First-principles data

Task: estimate the HSE06 result for the Sn self-interstitial in orthorhombic Mg2SnS4 [Pnma, No. 62] (remark: further charges may be stable).
Answer: (+3/+4) charge transition level above the VBM 0.64 eV, (+3/+4) charge transition level below the CBM 2.60 eV, (+2/+3) charge transition level above the VBM 0.70 eV, (+2/+3) charge transition level below the CBM 2.54 eV, (0/+2) charge transition level above the VBM 2.01 eV and (0/+2) charge transition level below the CBM 1.24 eV

Task: estimate the r²SCAN result for the orthorhombic Ca3Ni2O7 (100) surface [Cmc21, No. 36] (O-terminated, with Ca beneath).
Answer: surface energy σ 0.77 J m-2